Computed values

Q: What does DFT-PBE give for a neutral W vacancy (site 2 of 3) in WMoSi4 (P2) (36-atom cell)?
A: The theoretical gap between filled and empty levels is 0.000 eV.

Task: estimate the DFT-HSE06 result for antimony on the germanium site (SbGe) in ordered CdZnSi0.5Ge0.5S4 (C2/m) (1 out of 4).
Answer: theoretical gap between filled and empty levels 0.235 eV and largest spin moment on one atom 0.093 μB

Task: estimate the DFT-HSE06 result for a neutral Cu interstitial in beta-cristobalite SiO2 (I-42d) (under +1% of biaxial strain in the (001) plane, 24-atom cell).
Answer: theoretical gap between filled and empty levels 0.791 eV, net spin moment of the cell 0.981 μB and largest spin moment on one atom 0.316 μB

Q: What does DFT (LDA) give for a neutral lead vacancy (VPb) in Au2Pb (I41/amd) (-0.8% biaxial strain in the (001) plane, 24-atom supercell)?
A: The theoretical gap between filled and empty levels is 0.000 eV.

Q: What does rev-vdW-DF2 give for the neutral hydrogen interstitial (H_i) in ordered In0.5Ga0.5Se (P-3m1) (periodic cell with 32 atoms)?
A: The theoretical gap between filled and empty levels is 0.000 eV.

Q: What does rVV10 give for Ge3Sc6Sb6As2Te19 (P31m) (middle dopant pair)?
A: The theoretical gap between filled and empty levels is 0.000 eV.

Q: What does DFT-PBEsol give for a neutral silicon antisite on the germanium site (SiGe) (site 1 of 6) in SnSi2Ge3 (P1) (periodic cell with 24 atoms)?
A: The theoretical gap between filled and empty levels is 0.000 eV.

Q: What does PBE0 give for Cd substituting for Y in YVO4 (I41/amd) (25% Cd)?
A: The theoretical gap between filled and empty levels is 0.000 eV and the largest spin moment on one atom is 0.138 μB.

Task: estimate the DFT-PBE result for Zn on the B site in tetragonal In2BPAs2 (I-4m2) (1/5 substitution).
Answer: theoretical gap between filled and empty levels 0.000 eV

Task: estimate the DFT-PBEsol result for In substituting for Cd in CdHgTe2 (P-4m2) (25% In).
Answer: theoretical gap between filled and empty levels 0.000 eV

Q: What does DFT-PBEsol give for Cu2ZnSnS4 (I-4) (remark: doubtful: the cells may be in different spin or electronic states, so their differences needn't come from the stated change)?
A: The theoretical gap between filled and empty levels is 0.065 eV.

Q: What does DFT-PBEsol give for As substituting for S in beta-HgS (F-43m) (1 in 16)?
A: The theoretical gap between filled and empty levels is 0.000 eV.

Q: What does DFT-HSE06 give for a neutral Zn vacancy in ZnSnS3 (R3c) (30-atom cell)?
A: The theoretical gap between filled and empty levels is 0.000 eV.

Task: estimate the revPBE+D3(BJ) result for ordered In0.25Ga0.75Sb (P-4m2).
Answer: theoretical gap between filled and empty levels 0.000 eV

Task: estimate the PBE+D3(BJ) result for ordered AlP0.5Sb0.5 (Pmm2).
Answer: theoretical gap between filled and empty levels 0.192 eV

Task: estimate the DFT-HSE06 result for ordered Sn0.25Ge0.75 (P1).
Answer: theoretical gap between filled and empty levels 0.025 eV